{"formula": "PtS", "sg": "P42/mmc", "case": "(101) surface", "xc": "r2SCAN meta-GGA", "surface energy [J/m²]": 0.9}
{"formula": "NiAs-type vanadium monotelluride", "sg": "P63/mmc", "case": "(10-10) face", "xc": "r2SCAN meta-GGA", "surface energy [J/m²]": 0.8}
{"formula": "MgSi2P2Cl2", "sg": "R-3m", "case": "(01-18) face", "xc": "r²SCAN+rVV10", "surface energy [J/m²]": 0.6}
{"formula": "AlSiCN", "sg": "Pmn21", "case": "(130) face", "xc": "r2SCAN meta-GGA", "surface energy [J/m²]": 2.5}
{"formula": "BeMgH4", "sg": "I41/amd", "case": "(110) face", "xc": "r²SCAN+rVV10", "surface energy [J/m²]": 0.5}
{"formula": "Be2Si9S20", "sg": "P-42m", "case": "(110) surface", "xc": "r2SCAN meta-GGA", "surface energy [J/m²]": 0.1}
{"formula": "pyrite-type magnesium ditelluride", "case": "(210) face", "xc": "r2SCAN meta-GGA", "surface energy [J/m²]": 0.4}
{"formula": "KGeNbO5", "sg": "P21/c", "case": "(10-1) face", "xc": "r2SCAN meta-GGA", "surface energy [J/m²]": 0.8}
{"formula": "aluminum antimonide", "case": "(211) face", "xc": "r²SCAN+rVV10", "remark": "may be polar", "surface energy [J/m²]": 1.0}
{"formula": "sodium orthostannate", "sg": "P-1", "case": "(011) face", "xc": "r2SCAN meta-GGA", "surface energy [J/m²]": 0.5}
{"formula": "AlLiSi", "sg": "F-43m", "case": "(331) face", "xc": "r2SCAN meta-GGA", "remark": "may be polar", "surface energy [J/m²]": 1.0}
{"formula": "In2Y5O2", "sg": "Imma", "case": "(121) face", "xc": "r2SCAN meta-GGA", "surface energy [J/m²]": 1.0}
{"formula": "BeMgSiO4", "sg": "Pnma", "case": "(001) face", "xc": "r2SCAN meta-GGA", "surface energy [J/m²]": 0.9}
{"formula": "Tl6TeO12", "sg": "R-3", "case": "(21-34) face", "xc": "r2SCAN meta-GGA", "surface energy [J/m²]": 0.8}
{"formula": "AuGaTe2", "sg": "I-42d", "case": "(102) surface", "xc": "r2SCAN meta-GGA", "surface energy [J/m²]": 0.3}
{"formula": "Rb2WO3(SeO3)", "sg": "Pnma", "case": "(011) surface", "xc": "r2SCAN meta-GGA", "surface energy [J/m²]": 0.3}
{"formula": "TcTeSe", "sg": "F-43m", "case": "(100) face", "xc": "r²SCAN+rVV10", "surface energy [J/m²]": 0.7}
{"formula": "In2Sn", "sg": "P-3m1", "case": "(11-20) surface", "xc": "r²SCAN+rVV10", "remark": "perhaps lowered by a distortion", "surface energy [J/m²]": 0.5}
{"formula": "Te7S", "sg": "P3221", "case": "(0001) face", "xc": "r²SCAN+rVV10", "surface energy [J/m²]": 0.5}
{"formula": "ordered Hf0.5Ti0.5O2", "sg": "P21", "case": "(111) face", "xc": "r2SCAN meta-GGA", "surface energy [J/m²]": 1.3}
{"formula": "RuTcY", "sg": "Cmcm", "case": "(021) face", "xc": "r2SCAN meta-GGA", "surface energy [J/m²]": 2.0}
{"formula": "Sb4TeSe5", "sg": "P21", "case": "(101) surface", "xc": "r²SCAN+rVV10", "surface energy [J/m²]": 0.4}
{"formula": "alpha-dysprosium disilicate", "case": "(01-1) face", "xc": "r2SCAN meta-GGA", "surface energy [J/m²]": 1.2}
{"formula": "Ga2NbTi8SbH3", "sg": "P4/mmm", "case": "(201) face", "xc": "r2SCAN meta-GGA", "surface energy [J/m²]": 1.8}
{"formula": "ordered RbBr0.5Cl2.5", "sg": "Pmn21", "case": "(101) face", "xc": "r²SCAN+rVV10", "surface energy [J/m²]": 0.2}
{"formula": "Nd3ON2", "sg": "Immm", "case": "(001) face", "xc": "r2SCAN meta-GGA", "surface energy [J/m²]": 1.0}
{"formula": "Pt3NiHf4", "sg": "Pmm2", "case": "(001) face, no spin", "xc": "r2SCAN meta-GGA", "surface energy [J/m²]": 1.8}
{"formula": "tellurium dioxide", "sg": "Fdd2", "case": "(010) face", "xc": "r2SCAN meta-GGA", "surface energy [J/m²]": 0.5}
{"formula": "Cd3SiAs3", "sg": "P2/c", "case": "(111) face", "xc": "r²SCAN+rVV10", "surface energy [J/m²]": 0.6}
{"formula": "Ni3SiO6", "sg": "R3", "case": "(10-17) face", "xc": "r²SCAN+U", "remark": "may be polar", "surface energy [J/m²]": 1.4}
{"formula": "Li2SiN4S", "sg": "I-4", "case": "(001) face", "xc": "r2SCAN meta-GGA", "remark": "may be polar", "surface energy [J/m²]": 2.0}
{"formula": "SnIn3Cu2", "sg": "Fmm2", "case": "(113) face", "xc": "r2SCAN meta-GGA", "surface energy [J/m²]": 0.6}